DFT results

Pd7In3 [C2/m], (110) surface, 7.8 Å film by DFT (LDA) → density of states within about 0.2 eV of the Fermi energy 0.445 states/eV per atom
GeSe2 [C2/m], Cl substituting for Se, 1 in 24 by DFT (LDA) (remark: doubtful: it includes the strain energy of another functional's geometry) → substitutional energy -0.16 eV